Simulation summary

When Mo1 Nb2 O8 V1 (Pm) (uniaxial strain ε = -1% along [100]) is calculated with GGA-PBEsol, the net magnetic moment is 0.14 μB/atom.

When O8 Tl3 V4 (Pmmn) is calculated with PBE+U, the net magnetic moment is 0.40 μB/atom.

We ran r²SCAN on Fe1 La1 O6 Sr1 Ti1 (F-43m) and found that its net magnetic moment is 0.50 μB/atom.

When O4 Ta1 Ti1 (P-421m) (-2.25% (001) biaxial strain, out-of-plane dimension fixed) is calculated with SCAN, the net magnetic moment is 0.17 μB/atom.